Calculated properties

CC(O)O* dissociation into CO$_2$* and C* on Cu(111) by optB88-vdW//rev-vdW-DF2 (remark: the same calculation in rev-vdW-DF2 missed its lab check) => barrier height from the adsorbed reactant to the transition state 0.75 eV
the reaction HCN* → CN* + H* on Si-terminated C49-TiSi2(021) (axes a < c < b) by rev-vdW-DF2 (remark: this method missed its lab check) => barrier height from the adsorbed reactant to the transition state 1.03 eV, transition-state energy relative to the gas-phase reactant -0.93 eV
surface decomposition of WO$_2$* to WO* + O* on the Si termination of tetragonal-phase WSi$_2$(112) by rev-vdW-DF2 (remark: this method missed its lab check; the surface itself rearranges) => barrier height from the adsorbed reactant to the transition state 1.40 eV
reaction C2H4* → 2 CH2* on Mo/Si-terminated tetragonal MoSi2(110) by RPBE//rev-vdW-DF2 => barrier height from the adsorbed reactant to the transition state 1.42 eV, transition-state energy relative to the gas-phase reactant 1.06 eV
CH$_3$C(C)CHC(C)CH$_2$* → CH$_3$C(C)CH* + CH$_2$CC* on Ru(10$\bar{1}$5) by rev-vdW-DF2 (remark: this method missed its lab check) => barrier height from the adsorbed reactant to the transition state 1.20 eV
reaction CHC* → CH* + C* on Si-terminated HfSi(210) (axes b < c < a) by RPBE//rev-vdW-DF2 (remark: the surface itself rearranges) => barrier height from the adsorbed reactant to the transition state 1.77 eV
reaction Ni(acac)2* → Ni(CH3C(O)CC(CH3)O)(acac)* + H* on Al/Ni-terminated NiAl(110) precovered with 2.4 CH3 per nm², 1.64 nm² cell, acac: acetylacetonate by optB88-vdW//rev-vdW-DF2 (remark: the same calculation in rev-vdW-DF2 missed its lab check on clean surfaces' barriers) => barrier height from the adsorbed reactant to the transition state 2.10 eV, TS energy shift, covered minus clean surface, gas-referenced 0.10 eV
reaction RuO* → Ru* + O* on Ru/Si-terminated CsCl-type RuSi(110) by optB88-vdW//rev-vdW-DF2 (remark: the same calculation in rev-vdW-DF2 missed its lab check) => barrier height from the adsorbed reactant to the transition state 0.60 eV
reaction CoCp(CO)2* → Co(cyclo[CCHCHCHCH])(CO)2* + H* on Si-terminated CoSi2(111) by r2SCAN+rVV10//rev-vdW-DF2 (remark: the same calculation in rev-vdW-DF2 missed its lab check) => barrier height from the adsorbed reactant to the transition state 0.64 eV, transition-state energy relative to the gas-phase reactant -0.98 eV
the reaction IrCl2* → IrCl* + Cl* on Si-terminated IrSi(011) (axes b < a < c) by optB88-vdW//rev-vdW-DF2 (remark: the same calculation in rev-vdW-DF2 missed its lab check; the saddle has no imaginary mode on a rigid slab; the top lies below the separated reactants or products) => barrier height from the adsorbed reactant to the transition state -0.04 eV
decomposition of adsorbed Ti(C$_6$H$_6$)(NH$_2$) to adsorbed Ti(NH$_2$) and adsorbed C$_6$H$_6$ on N/Ti-terminated TiN(100) by optB88-vdW//rev-vdW-DF2 (remark: the same calculation in rev-vdW-DF2 missed its lab check) => barrier height from the adsorbed reactant to the transition state 1.68 eV
Si$_2$H$_6$_ad → 2 SiH$_3$_ad on Mo(111) by RPBE//rev-vdW-DF2 (remark: it probably has a faster way to split) => barrier height from the adsorbed reactant to the transition state 0.04 eV, transition-state energy relative to the gas-phase reactant -1.01 eV
reaction H2* → 2 H* on Al-terminated γ-TiAl(110) by r2SCAN+rVV10//rev-vdW-DF2 (remark: the same calculation in rev-vdW-DF2 missed its lab check; a lower path, on which other bonds change too, may exist; the slab's lower magnetic state isn't used) => barrier height from the adsorbed reactant to the transition state 0.87 eV, transition-state energy relative to the gas-phase reactant 0.83 eV
the reaction CH3CH2CH3* → CH3CH2CH2* + H* on Si-terminated Mo3Si(110) by RPBE//rev-vdW-DF2 (remark: the barrier may be too low, as DFT didn't follow the whole path; the reactant is unbound in this method, so this means little) => barrier height from the adsorbed reactant to the transition state 1.36 eV
cyclo[CH(SiCl$_2$)CHCHCHCH]* → cyclo[CH(SiCl)CHCHCHCH]* + Cl* on Ni-terminated δ-Ni$_2$Si(100) (axes b < a < c) by optB88-vdW//rev-vdW-DF2 (remark: the same calculation in rev-vdW-DF2 missed its lab check) => barrier height from the adsorbed reactant to the transition state 0.27 eV
bond scission of adsorbed CHCHC that gives CCHC* and H* on iridium (211) by optB88-vdW//rev-vdW-DF2 (remark: the same calculation in rev-vdW-DF2 missed its lab check) => barrier height from the adsorbed reactant to the transition state 1.31 eV